DFT results

With PET-OMAD-S (machine-learned potential), we obtain for hcp Sr in P63/mmc an elastic tensor component C44 of 5.99 GPa, a ν_VRH of 0.276, a longitudinal sound speed in the polycrystalline material of 2.675 km/s, a shear sound speed (polycrystalline) of 1.489 km/s and a θD^el of 132.2 K. As measured, Sr (Fm-3m) has a longitudinal speed of sound of 2780 m/s (293 K). As measured, Sr (fcc, Fm-3m) has a Poisson's ratio of 0.28 (polycrystal, derived from measured elastic moduli) and a transverse speed of sound of 1530 m/s (298 K). As measured, Sr (phase not stated) has a Debye temperature of 147 K (low temperature limit).
With DFT (PBEsol), we obtain for rock-salt CaSe (under 1 GPa) an a-axis length of 5.832 angstrom, a density of 3.987 g cm⁻³, a mean nearest-neighbour distance of 2.916 angstrom, a distance from selenium to the closest atom in its first coordination shell of 2.916 angstrom, a maximum distance from Se to its first-shell neighbors of 2.916 angstrom and a volume strain εV of -1.802 %. As measured, CaSe (B1, Fm-3m) at ambient pressure has a density of 3.77 g/cm³. As measured, CaSe (Fm-3m) has a = 5.91 Å (host lattice for dilute Eu2+ doping).